DFT results

[PBEsol ΔSCF on r2SCAN+rVV10 geometries] bare β-Si3N4(0001), surface Si atom (bonded to 3 N, and to Cl of the adsorbate; 0.3 Å below the adsorbate-free surface's top heavy atom) beside reacted SiH2Cl2 (split into ClH2Si (on N and Si) and Cl (on Si)), coverage 0.67 per nm² (remark: its lab check passed, but had no case like this; the surface is metastable, as it has a lower form; other products may be lower): silicon 2p3/2 ionisation energy referred to the adsorbate-free surface's vacuum level after calibration against a single measured line = 107.21 eV, XPS chemical shift of Si 2p3/2 from the substrate component = 0.48 eV